Calculated properties

Calculations on the initial uptake of (cyclopentadienyl)tris(dimethylamido)hafnium after the inhibitor 1,2,4-triazole (100 Pa; a layer with a one-molecule gap in each cell wherever it stays) on clean W(110) surface versus an a-SiO2 surface with 4.1 OH groups per nm² (precursor at 10 Pa) with transition-state theory on r2SCAN+rVV10 (no better than guessing on published processes) (remark: this method missed its lab check on sticking probabilities; first steps on ideal surfaces, not a film's selectivity; one patch of a glass that a learned potential made; the slab has a lower form; this approach missed its lab check on selectivity; uptake on W(110) may be too high) yield a decadic logarithm of the uptake rate ratio r(W(110))/r(SiO2) at 150 °C of 0.0, a decadic logarithm of the uptake rate ratio r(W(110))/r(SiO2) at 250 °C of 0.0 and a decadic logarithm of the uptake rate ratio r(W(110))/r(SiO2) at 350 °C of 0.0.